DFT results

Crystal  Symmetry  Functional  Average net Bader charge per Ti atom [e]  Average net Bader charge per Pt atom [e]  Average net Bader charge per Si atom [e]
titanium platinum silicide TiPt5Si  P4/mmm, No. 123  r2SCAN  1.72  -0.65  1.51